First-principles data

When N on O's site next to Sc on Hf's site in monoclinic HfO2 in P21/c (charge -1, spin 1/2, on the O site with 4 Hf at a mean 2.20 Å, about C1 symmetry, nucleus: O with 4 Hf at 2.12 to 2.29 Å, 2.61 Å from the atom with the most spin) is calculated with PBEsol on HSE06 geometries (remark: this charge is never the stable one; the sign means little, as η is near 1), the e²qQ/h for ¹⁷O is -0.70 MHz. When the fluorine–niobium complex (F_i–Nb_Zr) in monoclinic zirconium dioxide (charge +1, spin 1/2, about C1 symmetry, nucleus: O with 1 F at 2.11 Å, 3 Zr at 2.20 to 2.25 Å and 1 O at 2.25 Å, with the most spin) is calculated with r2SCAN on HSE06 geometries (remark: a lower, rearranged state exists), the e²qQ/h for ¹⁷O is -10.8 MHz and the atomic spin population (Voronoi partitioning) is 0.691 electrons. We ran r2SCAN on HSE06 geometries on substitutional rhodium on the aluminum site in sapphire (aluminum oxide) (charge -1, spin 1/2, about C1 symmetry, nucleus: O with 3 Al at 1.82 to 1.99 Å and 1 Rh at 2.07 Å, 2.07 Å from the atom with the most spin) and found that its e²qQ/h for ¹⁷O is 2.64 MHz and its atomic spin population (Voronoi partitioning) is 0.008 electrons. When the titanium–fluorine complex (Ti_Hf–F_O) in ordered Hf0.5Zr0.5O2 in Pc (polar orthorhombic phase, Hf and Zr in alternate (001) planes, charge 0, spin 1/2, on the O site with 2 Hf and 1 Zr at a mean 2.11 Å, about C1 symmetry, nucleus: O with 1 Hf at 2.02 Å, 1 Zr at 2.11 Å and 1 Ti at 2.12 Å, 2.12 Å from the atom with the most spin) is calculated with r2SCAN on HSE06 geometries, the e²qQ/h for ¹⁷O is 1.62 MHz and the atomic spin population (Voronoi partitioning) is 0.017 electrons. When the magnesium–magnesium complex (Mg_Ti–Mg_Ti) in rutile (titanium dioxide) (charge -1, spin 1/2, about C1 symmetry, nucleus: O with 3 Ti at 1.90 to 2.01 Å, 2.53 Å from the atom with the most spin) is calculated with PBEsol on HSE06 geometries (remark: this charge is never the stable one; the sign means little, as η is near 1), the e²qQ/h for ¹⁷O is 1.12 MHz. When substitutional bismuth on the gallium site in monoclinic gallium(III) oxide (charge +1, spin 1/2, on the Ga site with 6 O at a mean 2.00 Å, about Cs symmetry, nucleus: O with 3 Ga at 1.89 to 2.13 Å and 1 Bi at 2.20 Å, 2.2 Å from the atom with the most spin) is calculated with DD-PBE0 on HSE06 geometries (remark: the sign means little, as η is near 1), the e²qQ/h for ¹⁷O is -1.85 MHz. When Zr on Y's site next to Zr on Y's site in cubic Y2O3 in Ia-3 (charge -1, spin 1/2, on the Y site with 6 O at a mean 2.28 Å and the Y site with 6 O at a mean 2.28 Å, about C1 symmetry, nucleus: O with 4 Y at 2.23 to 2.31 Å, 4.07 Å from the atom with the most spin) is calculated with r2SCAN on HSE06 geometries, the e²qQ/h for ¹⁷O is -0.90 MHz and the atomic spin population (Voronoi partitioning) is 0.039 electrons. When Tc on Si's site in alpha-quartz SiO2 in P3221 (charge -1, spin 2, about C2 symmetry, nucleus: O with 2 Si at 1.61 to 1.63 Å, 4.24 Å from the atom with the most spin, mean of 2 alike) is calculated with r2SCAN on HSE06 geometries, the e²qQ/h for ¹⁷O is -4.52 MHz and the atomic spin population (Voronoi partitioning) is 0.007 electrons. When substitutional copper on the hafnium site in HfSiO4 (hafnium silicate) in I41/amd (charge 0, spin 3/2, about Cs symmetry, nucleus: O with 1 Si at 1.64 Å, 1 Cu at 2.02 Å and 1 Hf at 2.27 Å, 2.02 Å from the atom with the most spin) is calculated with r2SCAN on HSE06 geometries (remark: a lower, rearranged state exists; the ground state is unsure), the e²qQ/h for ¹⁷O is 5.08 MHz and the atomic spin population (Voronoi partitioning) is 0.135 electrons. When substitutional cobalt on the tin site in rutile tin dioxide (charge -1, spin 2, about D2h symmetry, nucleus: O with 1 Co at 2.01 Å and 2 Sn at 2.05 Å, 2.01 Å from the atom with the most spin, mean of 2 alike) is calculated with r2SCAN on HSE06 geometries, the e²qQ/h for ¹⁷O is 5.94 MHz and the atomic spin population (Voronoi partitioning) is 0.138 electrons. When Mo on Ti's site in tetragonal SrTiO3 in I4/mcm (charge -1, spin 3/2, about C4h symmetry, nucleus: O with 1 Ti at 1.88 Å, 1 Mo at 2.02 Å and 4 Sr at 2.78 to 2.80 Å, 2.02 Å from the atom with the most spin, mean of 6 alike) is calculated with r2SCAN on HSE06 geometries (remark: some of the distortion may be the host's own), the e²qQ/h for ¹⁷O is -1.06 MHz and the atomic spin population (Voronoi partitioning) is 0.053 electrons. We ran r2SCAN on HSE06 geometries on the fluorine–fluorine complex (F_O–F_O) in zircon-type ZrSiO4 (charge +1, spin 1/2, about C2 symmetry, nucleus: O with 1 Si at 1.63 Å and 2 Zr at 2.13 to 2.26 Å, 4.35 Å from the atom with the most spin, mean of 2 alike) (remark: this charge is never the stable one) and found that its e²qQ/h for ¹⁷O is -2.56 MHz and its atomic spin population (Voronoi partitioning) is 0.001 electrons.